First-principles data

crystal	space group	case	method	result	experiment
KCu4Se3	P4/mmm	-	r²SCAN	theoretical density 5.67 g/cm³; energy above the lowest-energy combination of other phases 13 meV per atom; E_coh 3.45 eV per atom; density of states at the Fermi energy 0.37 per eV per atom	-
tetragonal TlCl2	I41/a	-	r²SCAN	theoretical density 4.78 g/cm³; energy above the lowest-energy combination of other phases -9 meV per atom; E_coh 2.57 eV per atom	density 4.64 g/cm³ (scheelite type)
monoclinic ThHfO4	C2/c	-	r²SCAN	theoretical density 9.69 g/cm³; energy above the lowest-energy combination of other phases 55 meV per atom; E_coh 7.89 eV per atom	-
cubic Ru3Ge3As4	Im-3m	-	r²SCAN	theoretical density 8.29 g/cm³; energy above the lowest-energy combination of other phases 185 meV per atom; E_coh 4.37 eV per atom; density of states at the Fermi energy 0.31 per eV per atom	-
monoclinic BaReO3Cl3	Cm	-	r2SCAN+rVV10	theoretical density 4.58 g/cm³; E_coh 4.86 eV per atom	-
monoclinic Li2ReO3	C2/m	-	r²SCAN	theoretical density 7.99 g/cm³; energy above the lowest-energy combination of other phases 20 meV per atom; E_coh 5.15 eV per atom	-
rhombohedral MgCoO3	R-3	-	r²SCAN	theoretical density 4.67 g/cm³; energy above the lowest-energy combination of other phases 52 meV per atom; E_coh 4.83 eV per atom	-
Ba2Ag9Al6Ge2	R-3m	-	r²SCAN	theoretical density 6.85 g/cm³; energy above the lowest-energy combination of other phases 104 meV per atom; E_coh 3.27 eV per atom; density of states at the Fermi energy 0.31 per eV per atom	-
monoclinic YNbO4	P2/c	-	PBEsol	theoretical density 5.66 g/cm³	YNbO4 (β-fergusonite, C2/c): density 5.57 g/cm³ (calculated from cell)
rhombohedral GdMg4	R-3m	-	PBE	theoretical density 3.38 g/cm³; energy above the lowest-energy combination of other phases 47 meV per atom; E_coh 1.96 eV per atom; density of states at the Fermi energy 0.60 per eV per atom	-
orthorhombic Tl2Cu2SnS4	Ibam	-	PBE	theoretical density 6.07 g/cm³; energy above the lowest-energy combination of other phases 40 meV per atom; E_coh 3.26 eV per atom	-
Ba2SnTe3	Imm2	-	r2SCAN+rVV10	theoretical density 5.31 g/cm³; energy above the lowest-energy combination of other phases 53 meV per atom; E_coh 4.02 eV per atom	-
tetragonal B3O4Cl	I41	-	PBE	theoretical density 1.12 g/cm³; E_coh 6.21 eV per atom	-
orthorhombic BaBe2Se3	Cmcm	-	r²SCAN	theoretical density 4.71 g/cm³; energy above the lowest-energy combination of other phases 40 meV per atom; E_coh 4.25 eV per atom	-
rhombohedral BeCN2	R3m	-	r2SCAN+rVV10	theoretical density 2.28 g/cm³; energy above the lowest-energy combination of other phases 131 meV per atom; E_coh 5.81 eV per atom	-
trigonal SrYbAg2Sb2	P3m1	ISPIN = 1	r²SCAN	theoretical density 7.49 g/cm³; E_coh 3.26 eV per atom; density of states at the Fermi energy 0.17 per eV per atom	-